Computed values

compound & symmetry & system & theory & remark & isotropic ²⁷Al HFCC [MHz] & ²⁷Al dipolar hyperfine coupling b (A∥ = a_iso + 2b) [MHz] \\
\hline
α-Al2O3 & R-3c & Ge on Al's site next to a vacancy of Al, charge +1, spin 3/2, about C3 symmetry, nucleus: Al with 6 O at 1.82 to 2.00 Å, 1.93 Å from the atom with the most spin, mean of 3 alike & DD-PBE0 on HSE06 geometries & a state with opposed spins is lower; the ground state is unsure; the isotropic part lacks core polarization & -8.39 & 0.49 \\